Computed values

PBEsol on HSE06 geometries run on AlN, nearest-neighbor Ti_Al–H_i pair, charge +1, spin 1/2, about Cs symmetry, nucleus: N with 1 H at 1.03 Å, 3 Al at 1.96 to 1.98 Å and 1 Ti at 2.14 Å, 2.14 Å from the atom with the most spin (remark: this charge is never the stable one) finished: ¹⁴N isotropic hyperfine coupling constant = -3.63 MHz, ¹⁴N anisotropic hyperfine constant b (A∥ = a + 2b) = 1.13 MHz, ¹⁴N nuclear quadrupole coupling constant = 2.13 MHz, ∫(ρ↑ − ρ↓) dV over the atom's Voronoi cell = 0.035 electrons